Computed values

Task: estimate the r2SCAN-D4/SMD//B3LYP-D4 with no outer waters result for the aqueous-phase addition reaction [WO4]²⁻ + C6H6O2 → [WO3(C6H4O2)(H2O)]²⁻ (ligand, in any protonation state: catecholate) (remark: not checked against measurements, and ωB97M-V/SMD's mean absolute error on binding constants is 8.1 log units).
Answer: log K_eq at 25 °C 3.6

Q: What does ωB97M-V/SMD//B3LYP-D4 with 12 explicit outer waters give for the aqueous equilibrium [TaO(OH)4(H2O)]⁻ + C2H2O4 ⇌ [Ta(C2O4)(OH)4]⁻ + 2 H2O (ligand, in any protonation state: oxalate) (remark: not checked against measurements, and ωB97M-V/SMD's mean absolute error on binding constants is 1.8 log units)?
A: The log K_eq at 25 °C is 13.7 and the ΔG° of reaction at 25 °C is -77.9 kJ mol⁻¹.